DFT results

## SnSe₂-supported SnSSe layer (Se-Sn-S bottom to top) in AbC BcA registry, stacking sequence read from the bottom up, capital letters denote anions, lattice-matched by strain
HSE06-D3(BJ) on r2SCAN+rVV10 geometries results
remark: not checked against measurements; sensitive to the layer spacing, which this method didn't relax
relative energy with respect to AbC AbC stacking: 24.37 meV per unit cell

## a parallel bilayer of CdI2-type ZnBr2 on HfSe2 in AbC BcA stacking, sites lettered from the bottom, anions in capitals, strained to a common lattice
rev-vdW-DF2 results
remark: not checked against measurements; sensitive to the choice of valence shells
relative energy with respect to AbC AbC stacking: 11.58 meV per unit cell
perpendicular distance between facing atomic planes of neighbouring layers: 3.235 Å

## parallel bilayer of GeI2 in AbC CaB stacking, registry given bottom first, anions in caps
rev-vdW-DF2 results
remark: not checked against measurements; sensitive to the choice of valence shells
relative energy with respect to AbC AbC stacking: 75.56 meV per unit cell
perpendicular distance between facing atomic planes of neighbouring layers: 4.061 Å

## AbC CaB-derived ZrSSe/ZrSe₂ bilayer with the upper ZrSSe layer translated by 1/6 of the long diagonal, Se-Zr-S from the bottom, ABC notation read from the bottom, anion planes capitalized, common strained lattice, AbC AbC reached at 1/3
r2SCAN+rVV10 results
remark: not checked against measurements
relative energy with respect to AbC AbC stacking: 54.80 meV per unit cell
perpendicular distance between facing atomic planes of neighbouring layers: 3.443 Å
electrostatic potential of the top vacuum region relative to the bottom one: 88.3 mV

## a bilayer of SnSSe (S-Sn-Se from the bottom) on ZrSe2 with its upper layer shifted 7/12 of the cell's long diagonal from AbC CaB stacking, sites lettered from the bottom, anions in capitals, strained to a common lattice, AbC AbC is at 1/3
r2SCAN+rVV10 results
remark: not checked against measurements
relative energy with respect to AbC AbC stacking: 24.27 meV per unit cell
perpendicular distance between facing atomic planes of neighbouring layers: 3.180 Å
electrostatic potential of the top vacuum region relative to the bottom one: 242.4 mV

## a bilayer of PtSSe (Se-Pt-S from the bottom) on ZrS2 in AbC CaB stacking, sites lettered from the bottom, anions in capitals, strained to a common lattice
r2SCAN+rVV10 results
remark: not checked against measurements
relative energy with respect to AbC AbC stacking: 82.21 meV per unit cell
perpendicular distance between facing atomic planes of neighbouring layers: 3.680 Å
electrostatic potential of the top vacuum region relative to the bottom one: -591.3 mV

## bilayer of BiTeCl (Cl-Bi-Te from the bottom) on BiTeCl (Te-Bi-Cl from the bottom) in AbC BcA stacking, registry given bottom first, anions in caps
LDA results
remark: not checked against measurements
relative energy with respect to AbC AbC stacking: -14.90 meV per unit cell
perpendicular distance between facing atomic planes of neighbouring layers: 2.504 Å
wavenumber of the rigid-layer shear mode: 17.1 cm-1
wavenumber of the rigid-layer breathing mode: 25.0 cm-1

## bilayer of SnSSe (Se-Sn-S from the bottom) on SnSSe (S-Sn-Se from the bottom) with its upper layer shifted 7/12 of the cell's long diagonal from AbC CaB stacking, stacking written bottom to top (capitals = anions), AbC AbC at 1/3
r2SCAN+rVV10 results
remark: not checked against measurements
relative energy with respect to AbC AbC stacking: 17.61 meV per unit cell
perpendicular distance between facing atomic planes of neighbouring layers: 3.314 Å

## parallel bilayer of CdBr2 with its upper layer shifted 1/6 of the cell's long diagonal from AbC CaB stacking, stacking written bottom to top (capitals = anions), AbC AbC at 1/3
r2SCAN+rVV10 results
remark: not checked against measurements
relative energy with respect to AbC AbC stacking: 39.68 meV per unit cell
perpendicular distance between facing atomic planes of neighbouring layers: 3.581 Å

## parallel bilayer of CdI2-type ZnBr2 on SnSe2 in AbC CaB stacking, stacking sequence read from the bottom up, capital letters denote anions, lattice-matched by strain
HSE06-D3(BJ) on r2SCAN+rVV10 geometries results
remark: not checked against measurements; sensitive to the layer spacing, which this method didn't relax
relative energy with respect to AbC AbC stacking: 90.10 meV per unit cell